Simulation summary

formula; system; functional; remark; result
(-111) facet of monoclinic HfO2 bearing 2.3 terminal and 2.3 bridging hydroxyl (OH) groups per square nanometer; "reaction [C4H9S]* + MoO2Cl2 → Cl* + [C4H9S]MoO2Cl at a full inhibitor layer of butanethiol (bound by BuSH + OH* → C4H9S* + H2O; 3.8 per nm²), 1.31 nm² surface unit cell, gas-phase pressure of 10 Pa"; transition-state theory on rev-vdW-DF2//r²SCAN+rVV10; "not checked against measurements; a higher saddle may lie on the way; in the adsorbed product the ligand only bridges to the surface; no saddle was found; the products lie above the transition state; with estimated vibrations"; "log10 of the net rate per site in s⁻¹ at 250 °C, for this reaction in the absence of competing ones 1.9; log10 of the net rate per site in s⁻¹ at 400 °C, for this reaction in the absence of competing ones 2.7; log10 of the net rate per site in s⁻¹ at 550 °C, for this reaction in the absence of competing ones 3.2"
a-SiO2 with an OH site density of 4.1 sites/nm²; "Mo(CO)6 adsorbed on a full inhibitor layer of (dimethylamino)dimethyl(octyl)silane (bound by SiMe2(nOct)(NMe2) + H* → SiC10H23* + C2H7N; 2.8 per nm²), less one molecule per cell,, 1.45 nm² periodic slab model"; rev-vdW-DF2//r²SCAN+rVV10; "not checked against measurements; a better pose may have been missed; one patch of a glass that a learned potential made; the reference layer relaxed to a lower form; the slab has a lower form"; E_ads of the molecule (negative = bound) -0.47 eV
TiN (100), bare; "tricarbonyl(1,3-cyclohexadiene)ruthenium adsorbed on a full inhibitor layer of 3-hexyne (bound by hexyne → C6H9* + ½ H2; 2.8 per nm²), 1.78 nm² periodic slab model"; optB88-vdW//r²SCAN+rVV10; not checked against measurements; E_ads of the molecule (negative = bound) -0.68 eV
bare Ru(0001) surface; "reaction TiI4 → TiI3* + I* at a full inhibitor layer of aniline (bound by aniline → C6H6N* + ½ H2; 1.9 per nm²), less one molecule per cell,, 1.57 nm² surface unit cell, gas-phase pressure of 10 Pa"; transition-state theory on rev-vdW-DF2//r²SCAN+rVV10; "not checked against measurements; an unconfirmed saddle; other bonds change too; with estimated vibrations"; "log10 of the reverse rate constant in s⁻¹ at 400 °C 12.1; log10 of the reaction probability per surface collision at 400 °C 0.0"
bare W(110) surface; "bis(acetylacetonato)dioxomolybdenum adsorbed on a full inhibitor layer of butanethiol (bound by BuSH → C4H9S* + ½ H2; 6.1 per nm²), less one molecule per cell,, 1.48 nm² surface unit cell, gas-phase pressure of 10 Pa"; transition-state theory on optB88-vdW//r²SCAN+rVV10; "not checked against measurements; the reference layer relaxed to a lower form; with estimated vibrations"; log10 θ_eq of the intact molecule at 250 °C, neglecting reactions -4.5